| formula | space group | system | theory | isotropic surface stress f (tensile positive) [N/m] |
|---|---|---|---|---|
| chromium tetraphosphide (CrP4) | C2/c | (001)-oriented surface, 2 P termination above Cr | r²SCAN | 0.3 |
| Rb4Au7Sn2 | R-3m | (0001) surface, ending in Rb over Sn | r²SCAN | 0.8 |
| (001) Hf2Pd surface | I4/mmm | a half-occupied layer of Pd termination above Hf | r²SCAN | 1.2 |
| (101) TmRhGe surface | Pnma | Tm2Ge termination above Rh | r²SCAN | 0.7 |
| (10-10) NaY3SiS7 surface | P6_3 | a half-occupied layer of Na termination above S | r²SCAN | 0.4 |
| (10-11) Sc10Ge6C surface | P-31m | Ge termination above Sc and Sc | r²SCAN | 0.4 |
| trizinc diantimonide (Zn3Sb2) | C2/m | (100)-oriented surface, Zn termination above ZnSb | r2SCAN+rVV10 | -0.1 |
| (114) Mg3CdTe4 surface | P-4m2 | Mg3CdTe4 termination above Mg3CdTe4 | r2SCAN+rVV10 | 0.2 |
| (100) B11 TiAu surface | - | TiAu termination above TiAu | r²SCAN | 1.6 |
| (0001) CaSc2S3 surface | P-3m1 | a half-occupied layer of Ca termination above S | r²SCAN | 1.3 |
| Cu2SO4 | Fddd | (011) surface, ending in Cu over O | r2SCAN+rVV10 | -1.9 |
| (112) HfFeGa5 surface | P4/mmm | 2 Ga termination above HfFeGa | r²SCAN | 2.6 |